Calculated properties

| Compound | Symmetry | Case | Functional | Remark | Result |
|---|---|---|---|---|---|
| Cr3GaO | Pm-3m | - | SCAN | - | mean density of states in a window of roughly ±0.2 eV centred on EF 0.681 states/eV per atom |
| ZrTi2N3 | I4/mmm, #139 | uniaxial [100] strain of -3% | DFT-PBE | - | mean density of states in a window of roughly ±0.2 eV centred on EF 0.368 states/eV per atom |
| TiS2 | P-3m1, #164 | - | DFT (LDA) | - | mean density of states in a window of roughly ±0.2 eV centred on EF 0.207 states/eV per atom; Fermi-surface average of vF 3.566 10⁵ m/s |
| TlBiW2O6 | Pmm2, #25 | - | DFT-PBEsol | - | mean density of states in a window of roughly ±0.2 eV centred on EF 0.409 states/eV per atom |
| Sn2SiC2 | R3m, #160 | - | DFT (LDA) | doubtful | mean density of states in a window of roughly ±0.2 eV centred on EF 0.238 states/eV per atom |
| Ta | Im-3m | +2% biaxial strain in the (001) plane | DFT-PBEsol | - | mean density of states in a window of roughly ±0.2 eV centred on EF 1.347 states/eV per atom; Fermi-surface average of vF 5.888 10⁵ m/s; strain energy 11.27 meV/atom; average in-plane stress (tensile positive) 4.990 GPa |
| Al2Se2Te | R3m | - | r²SCAN+D3(BJ) | - | mean density of states in a window of roughly ±0.2 eV centred on EF 0.189 states/eV per atom |
| NbSi4C5 | Imm2, #44 | pressurized to 4 GPa | DFT-PBEsol | - | mean density of states in a window of roughly ±0.2 eV centred on EF 0.208 states/eV per atom |